| compound | space group | case | theory | DOS within ~0.2 eV of EF [states/eV per atom] |
|---|---|---|---|---|
| Ir₂Rh(001) surface | I4₁/amd | slab thickness = 22.9 Å | DFT-PBEsol | 1.097 |
| Sc₂Ag₂Al | Cmmm | - | r²SCAN-L | 0.825 |